Computed values

aminated monoclinic HfO2(001) surface carrying 3.8 μ-NH2 and 3.8 μ-OH groups per nm², etch step *Hf + *OH + HF(g) + NH3(g) → *Hf-F + H2O(g) + NH3(g) (HF turning OH into H2O, with NH3 as the proton's relay), 1.06 nm² supercell by transition-state theory on RPBE//r2SCAN+rVV10 (remark: not checked against measurements; the barrier may be largely the molecule's release from another site; the products lie above the transition state; the surface is metastable, as it has a lower form) => common logarithm of the elementary-step rate constant in s⁻¹ at 25 °C, referenced to the adsorbed state 4.5, common logarithm of the elementary-step rate constant in s⁻¹ at 250 °C, referenced to the adsorbed state 8.0, common logarithm of the elementary-step rate constant in s⁻¹ at 600 °C, referenced to the adsorbed state 9.8
amorphous SiOₓ with x = 1.5 (modelled as Si44O66), reaction Si-O + H2O → Si-OH + H-O of one molecule with one Si-O bond, at one 1.6 Å bond picked as typical, with the attacked Si bonded to 4 O, and the leaving O to 2 Si at an angle of 156° to the bond by r2SCAN+rVV10 (remark: barely checked against measurements; the glass is a bond-switching model; probably about 0.2 eV too low, to judge by coupled cluster on molecules; the attacked bond doesn't fully break; a higher saddle may lie on the way) => energy of the transition state with respect to the separated reactants (free molecule and glass) 1.28 eV, activation energy relative to the molecule's lowest-energy state next to the bond 1.29 eV
4H-silicon carbide, B in an interstitial position, total magnetization (μB): 0 for q = +3, 1 for q = +2, metastable minimum for q = +3 by HISS => offset ΔQ of the potential energy curve minima for charge states +3 and +2 0.84 amu^½ Å, largest atom displacement on changing charge state, +3/+2 0.13 Å
gaseous TaF4(NCO), name: tetrafluoro(isocyanato)tantalum by binary-encounter-Bethe (BEB) theory on Hartree-Fock orbitals with an ωB97M-V threshold (remark: not checked against measurements; Hartree-Fock's electronic state may differ from DFT's) => total EI cross section (15 eV) 0.223 Å², total EI cross section (20 eV) 1.04 Å², total EI cross section (30 eV) 4.26 Å², total EI cross section (50 eV) 7.88 Å², total EI cross section (70 eV) 9.51 Å², total EI cross section (100 eV) 10.3 Å²